Computed values

Compound; Symmetry; System; Functional; Remark; Result
Rh₂GaAs; Pmc2₁; -; WC; -; density of states within about 0.2 eV of the Fermi level 0.488 states/eV per atom
Pd₃SeS₅; R3; at the lattice parameters of Pt₃SeS₅; r²SCAN+D3(BJ); -; density of states within about 0.2 eV of the Fermi level 0.201 states/eV per atom
Nb₆FeBi₂; P6̄2m; under biaxial strain of -1.5% in the (112̄0) plane; r²SCAN+rVV10+SOC; -; density of states within about 0.2 eV of the Fermi level 0.702 states/eV per atom
PtV₂S₂Se₄; C2/m; -; HSE06+D3(BJ); -; density of states within about 0.2 eV of the Fermi level 0.161 states/eV per atom
WMoRuNi; Pmm2; under uniaxial strain of +1.6% in the [010] direction; PBEsol; -; "density of states within about 0.2 eV of the Fermi level 0.961 states/eV per atom; mean Fermi velocity 3.517 10⁵ m/s; energy relative to the unstrained cell 4.015 meV/atom; uniaxial stress, positive in tension 6.040 GPa"
Ru7Co; R-3m; -; r²SCAN; -; "density of states within about 0.2 eV of the Fermi level 1.182 states/eV per atom; spin polarisation near the Fermi level 14.33 %; largest spin moment on one atom 2.155 μB"
InGa₄P₂Sb₃; Imm2; -; r²SCAN; -; density of states within about 0.2 eV of the Fermi level 0.009 states/eV per atom
cubic Laves phase ScIr₂; -; at the lattice parameters of UIr₂; r²SCAN; -; "density of states within about 0.2 eV of the Fermi level 0.736 states/eV per atom; shear modulus (Hill average) 82.43 GPa; Young's modulus (Hill average) 213.2 GPa; elastic constant C11 254.2 GPa; elastic constant C12 130.9 GPa; elastic constant C44 100.1 GPa"
Fe₄Co₅; I4/mmm; -; optB88-vdW; -; "density of states within about 0.2 eV of the Fermi level 0.937 states/eV per atom; spin polarisation near the Fermi level -71.77 %; largest spin moment on one atom 2.613 μB"
V₅Te₄; I4/m; at p = 3 GPa; BEEF-vdW; doubtful; "density of states within about 0.2 eV of the Fermi level 0.927 states/eV per atom; spin polarisation near the Fermi level 25.57 %; largest spin moment on one atom 1.062 μB"
TaCo4Cu; F-43m; +3% biaxial strain in the (001) plane; r²SCAN; -; "density of states within about 0.2 eV of the Fermi level 0.967 states/eV per atom; spin polarisation near the Fermi level -52.25 %; largest spin moment on one atom 1.565 μB"
NbVRu4Zn2; P4/mmm; -1% uniaxial strain along [110]; PBEsol; -; "density of states within about 0.2 eV of the Fermi level 0.633 states/eV per atom; energy relative to the unstrained cell 1.408 meV/atom; uniaxial stress, positive in tension -3.076 GPa"